DFT results

HSE06 (partly with r²SCAN force constants) + T-matrix and Boltzmann transport run on 4H-silicon carbide, Co on the Si site, 4H structure, defect on Si_h with net charge -2 and 3 unpaired electrons, carrier scattering not included, 1e20 defects per cm³ (remark: the same calculation in r2SCAN missed its lab check on dopants that give free carriers; the defect's scattering is probably a little low; leaves out scattering by the defect's spin or reorientation; from a small supercell, whose images affect the defect strongly) finished: average phonon-defect scattering rate at 2 THz = 0.19 ns⁻¹, average phonon-defect scattering rate at 3 THz = 1.4 ns⁻¹, average phonon-defect scattering rate at 4 THz = 8.1 ns⁻¹, average phonon-defect scattering rate at 6 THz = 330 ns⁻¹, average phonon-defect scattering rate at 8 THz = 94 ns⁻¹, average phonon-defect scattering rate at 12 THz = 90 ns⁻¹